Calculated properties

Calculations on an ordered monolayer of the carboxylic acid C5H10O2 (R-COOH → RCOO* + ½ H2, R = butyl) on clean Cu(100) with r2SCAN+rVV10 on rev-vdW-DF2 geometries (remark: this kind of calculation missed its lab check) yield a packing density with the lowest energy per molecule (out of 3.94, 4.51 and 5.26) of 3.94 molecules/nm².